First-principles data

## the aqueous cleavage of the Si-O bond of Si(C(CH3)3)(OH)2-OSiH3 (a cluster model of a low-k film or a silane's monolayer) by water (helped by H3PO4), 3 further explicit waters, etchant at 1 mol/L, associative path
r²SCAN-D4/SMD//B3LYP-D4 results
remark: this method missed its lab check; in ωB97M-V/SMD it lies below a neighboring minimum, so is no barrier from that side; a structure keeps a stray imaginary mode
Gibbs energy of the second transition state relative to the separated reactants (Si-O breaks and H transfer, 25 °C): 106.0 kJ/mol

## aqueous In-O scission with the HF/H3O⁺ pair as the etchant (In(OH)F(H2O)-OIn(OH)2(H2O) cluster for In2O3), pathway with the new ligand coordinating to the metal first, 3 additional explicit waters, preformed etchant complex at 1 mol/L
r²SCAN-D4/SMD//B3LYP-D4 results
remark: this method missed its lab check; a structure keeps a stray imaginary mode; includes the metal's uptake of water; the metal may hold too few waters; forms with a further bridge, which can be much lower, were left out
Gibbs energy of the second transition state relative to the separated reactants (In-O forms and In-O breaks, 25 °C): -104.2 kJ/mol

## Ti-N bond-breaking reaction in wet etching of an oxidized titanium nitride surface (modeled as the cluster Ti(OH)3-NHTi(OH)3) by aqueous HBr, pathway with the new ligand coordinating to the metal first, 3 additional explicit waters, preformed etchant complex at 1 mol/L
ωB97M-V/C-PCM//B3LYP-D4 results
remark: this method missed its lab check; no saddle was found, so a constrained structure stands in for it; includes the metal's uptake of water; the metal may hold too few waters; forms with a further bridge, which can be much lower, were left out
Gibbs energy of the second transition state relative to the separated reactants (Ti-N breaks, 25 °C): -48.3 kJ/mol

## aqueous-phase Si–N bond rupture by the F⁻ ion at a corner SiF-NH linkage (silicon nitride modelled as a Si4(NH)6 cage with H on its other corners), associative pathway, 3 additional explicit waters, etchant concentration 1 mol/L
ωB97M-V/C-PCM//B3LYP-D4 results
remark: this method missed its lab check
Gibbs energy of the second transition state relative to the separated reactants (H transfer, 25 °C): 37.3 kJ/mol
Gibbs energy of the third intermediate relative to the separated reactants (adduct, 25 °C): 37.7 kJ/mol

## the aqueous cleavage of the Si-Cl bond of Si(SiH3)3-Cl (a cluster model of silicon after a halogen's etch) by HF2⁻, no further explicit waters, etchant at 1 mol/L, associative path
DLPNO-CCSD(T)/CBS//B3LYP-D4 plus ωB97M-V/SMD solvation results
remark: this method missed its lab check; no saddle was found, so a constrained structure stands in for it; with so few waters the separated reactants lie too high, so the etchant seems too reactive
Gibbs energy of the second transition state relative to the separated reactants (Si-Cl breaks, 25 °C): -18.8 kJ/mol

## Si(NH2)2(OH)-NHSiH3 + HF reaction in water (Si–N bond breaking, silicon nitride cluster model), associative pathway, 2 additional explicit waters, etchant concentration 1 mol/L
DLPNO-CCSD(T)/CBS//B3LYP-D4 plus ωB97M-V/SMD solvation results
remark: this method missed its lab check; in ωB97M-V/SMD it lies below a neighboring minimum, so is no barrier from that side
Gibbs energy of the second transition state relative to the separated reactants (H transfer, 25 °C): -2.2 kJ/mol
Gibbs energy of the third transition state relative to the separated reactants (H transfer, 25 °C): -4.2 kJ/mol
Gibbs energy of the fifth transition state relative to the separated reactants (H transfer, 25 °C): -11.7 kJ/mol

## splitting of the silicon model compound SiH(SiH3)2-SiH3 at the Si-Si bond by the HF2⁻ anion in water, cluster-continuum, 1 added explicit waters, etchant at 1 M, addition–elimination via an adduct
DLPNO-CCSD(T)/CBS//B3LYP-D4 plus ωB97M-V/SMD solvation results
remark: this method missed its lab check; no saddle was found, so a constrained structure stands in for it; with so few waters the separated reactants lie too high, so the etchant seems too reactive
Gibbs energy of the second transition state relative to the separated reactants (Si-Si breaks, 25 °C): 125.9 kJ/mol

## OH⁻-mediated Ge–Si bond scission in the SiGe model cluster GeH(SiH3)F-SiH3 in water, associative pathway, 3 additional explicit waters, etchant concentration 1 mol/L
LC-ωPBE-D3(BJ)/SMD//B3LYP-D4 results
remark: this method missed its lab check
Gibbs energy of the second transition state relative to the separated reactants (Ge-Si breaks, 25 °C): 118.5 kJ/mol

## acid-assisted hydrolytic rupture of the Si–F bond in Si(SiH3)3–F (a cluster mimicking halogen-etched silicon) by the H3O⁺ ion in aqueous media, associative pathway, 4 additional explicit waters, etchant concentration 1 mol/L
r²SCAN-D4/SMD//B3LYP-D4 results
remark: this method missed its lab check; in ωB97M-V/SMD it lies below a neighboring minimum, so is no barrier from that side; probably too high, as the hydronium must stay beside the bond
Gibbs energy of the second transition state relative to the separated reactants (Si-F breaks and H transfer, 25 °C): 66.5 kJ/mol

## the aqueous cleavage of the Si-O bond of Si(CH3)(OH)2-OSi(OH)3 (a cluster model of a low-k organosilicate) by H2F3⁻, 3 further explicit waters, etchant at 1 mol/L, associative path
LC-ωPBE-D3(BJ)/SMD//B3LYP-D4 results
remark: this method missed its lab check; in ωB97M-V/SMD it lies below a neighboring minimum, so is no barrier from that side
Gibbs energy of the second transition state relative to the separated reactants (H transfer, 25 °C): 54.7 kJ/mol

## the aqueous cleavage of the Ge-O bond of Ge(OH)3-OGe(OH)3 (a cluster model of GeO2) by H3PO4, 1 further explicit water, etchant at 1 mol/L, associative path
PBE0-D3(BJ)/SMD//B3LYP-D4 results
remark: this method missed its lab check; in ωB97M-V/SMD it lies below a neighboring minimum, so is no barrier from that side
Gibbs energy of the second transition state relative to the separated reactants (H transfer, 25 °C): 9.0 kJ/mol
Gibbs energy of the fourth transition state relative to the separated reactants (Ge-O breaks, 25 °C): 21.1 kJ/mol

## aqueous In-O scission with the HF/H3O⁺ pair as the etchant (InF2(H2O)-OIn(OH)2(H2O) cluster for In2O3), pathway with the new ligand coordinating to the metal first, 3 additional explicit waters, preformed etchant complex at 1 mol/L
ωB97M-V/C-PCM//B3LYP-D4 results
remark: this method missed its lab check; includes the metal's uptake of water; the metal may hold too few waters; forms with a further bridge, which can be much lower, were left out
Gibbs energy of the second transition state relative to the separated reactants (In-O breaks, 25 °C): -144.3 kJ/mol
Gibbs energy of the product complex relative to the separated reactants (25 °C): -159.6 kJ/mol

## aqueous MoO2(OH)-OMoO2OH + F⁻ reaction (Mo–O cleavage, MoO3 cluster model), no explicit water beyond the model, etchant concentration 1 mol·L⁻¹, initial binding of the new group at the metal
ωB97M-V/SMD//B3LYP-D4 results
remark: this method missed its lab check; the vibrations don't confirm a saddle; includes the metal's uptake of water; the metal may hold too few waters; with so few waters the separated reactants lie too high, so the etchant seems too reactive; forms with a further bridge, which can be much lower, were left out
Gibbs energy of the second transition state relative to the separated reactants (Mo-O breaks, 25 °C): -79.0 kJ/mol

## hydrolytic cleavage of Si-O in Si(OH)3-OH facilitated by HF, in water, associative pathway, 3 additional explicit waters, etchant concentration 1 mol/L
PBE0-D3(BJ)/SMD//B3LYP-D4 results
remark: this method missed its lab check; in ωB97M-V/SMD it lies below a neighboring minimum, so is no barrier from that side
Gibbs energy of the second transition state relative to the separated reactants (H transfer, 25 °C): 72.7 kJ/mol
Gibbs energy of the third transition state relative to the separated reactants (H transfer, 25 °C): 72.6 kJ/mol
Gibbs energy of the fourth transition state relative to the separated reactants (Si-O breaks and H transfer, 25 °C): 65.4 kJ/mol

## Si–O bond-breaking reaction in H3PO4-assisted aqueous hydrolysis of a low-k organosilicate, modeled by the Si(CH3)3-OH cluster, associative pathway, 3 additional explicit waters, etchant concentration 1 mol/L
r²SCAN-D4/SMD//B3LYP-D4 results
remark: this method missed its lab check; in ωB97M-V/SMD it lies below a neighboring minimum, so is no barrier from that side
Gibbs energy of the second transition state relative to the separated reactants (Si-O breaks and H transfer, 25 °C): 76.7 kJ/mol

## neutral Ge–Si bond hydrolysis in Ge(SiH3)(OH)2–SiH3 (SiGe cluster model) in water, direct mechanism in pure water, no adduct, 2 extra explicit H2O
r²SCAN-D4/SMD//B3LYP-D4 results
remark: this method missed its lab check; in ωB97M-V/SMD it lies below a neighboring minimum, so is no barrier from that side
Gibbs energy of the second transition state relative to the separated reactants (2 H transfers, 25 °C): 137.6 kJ/mol

## aqueous cleavage of the Ge-Si bond of GeH2-Si on an edge of a ten-atom cage cut from silicon and capped with H, as on a (100) face, with Si elsewhere (a cluster model of SiGe) by water, direct mechanism in pure water, no adduct, 3 extra explicit H2O
ωB97M-V/SMD//B3LYP-D4 results
remark: this method missed its lab check; in ωB97M-V/SMD it lies below a neighboring minimum, so is no barrier from that side
Gibbs energy of the second transition state relative to the separated reactants (H transfer, 25 °C): 160.9 kJ/mol

## the aqueous oxidation of the Si-Si bond of SiF3-SiH3 (a cluster model of silicon) by H2O2 with F⁻, 3 further explicit waters, etchant at 1 mol/L, its parts already together, multistep oxidation
ωB97M-V/C-PCM//B3LYP-D4 results
remark: this method missed its lab check; in ωB97M-V/SMD it lies below a neighboring minimum, so is no barrier from that side
Gibbs energy of the second transition state relative to the separated reactants (Si-O forms and 2 H transfers, 25 °C): 22.7 kJ/mol

## attack of two HF on the B–O bond of B(OH)F-OSi(OH)3 (borosilicate glass cluster model) in water, extra explicit H2O: 3, etchant: 1 mol/L, preassociated, mechanism: associative
LC-ωPBE-D3(BJ)/SMD//B3LYP-D4 results
remark: this method missed its lab check; no saddle was found, so a constrained structure stands in for it
Gibbs energy of the second transition state relative to the separated reactants (B-O breaks and 3 H transfers, 25 °C): 37.5 kJ/mol

## aqueous cleavage of the Si-O bond of Si(C(CH3)3)(OH)2-OSiH3 (a cluster model of a low-k film or a silane's monolayer) by acid hydrolysis with H3O⁺, associative pathway, 3 additional explicit waters, etchant concentration 1 mol/L
r²SCAN-D4/SMD//B3LYP-D4 results
remark: this method missed its lab check; in ωB97M-V/SMD it lies below a neighboring minimum, so is no barrier from that side; probably too high, as the hydronium must stay beside the bond
Gibbs energy of the second transition state relative to the separated reactants (Si-O breaks, 25 °C): 98.8 kJ/mol

## OH⁻-mediated Si–O bond scission in the SiO2 model cluster Si(OH)F2-OSiH3 in water, associative pathway, 4 additional explicit waters, etchant concentration 1 mol/L
r²SCAN-D4/SMD//B3LYP-D4 results
remark: this method missed its lab check; in ωB97M-V/SMD it lies below a neighboring minimum, so is no barrier from that side
Gibbs energy of the second transition state relative to the separated reactants (2 H transfers, 25 °C): -4.2 kJ/mol

## the aqueous cleavage of the Si-O bond of Si(CH3)2(OH)-OSi(OH)3 (a cluster model of a low-k organosilicate) by HF2⁻, 3 further explicit waters, etchant at 1 mol/L, associative path
ωB97M-V/C-PCM//B3LYP-D4 results
remark: this method missed its lab check; no saddle was found, so a constrained structure stands in for it
Gibbs energy of the second transition state relative to the separated reactants (Si-O breaks and H transfer, 25 °C): 79.4 kJ/mol

## oxidation of the Ge–Se bond in the GeSe cluster model GeH2(OH)-SeGeH3 by Br2 in aqueous solution, 1 M etchant, +3 explicit H2O, multi-step oxidation
PBE0-D3(BJ)/SMD//B3LYP-D4 results
remark: this method missed its lab check; no saddle was found, so a constrained structure stands in for it
Gibbs energy of the second transition state relative to the separated reactants (Ge-O forms, Ge-Se breaks and Br-Br breaks, 25 °C): -16.5 kJ/mol